DFT results

crystal	symmetry	system	functional	surface energy [J/m2]
Ba3ScTe5 (11-20) surface	P63/mcm	-	r2SCAN+rVV10	0.55
CaNi2As2 (114) surface	I4/mmm	spin polarization neglected	r2SCAN+rVV10	1.08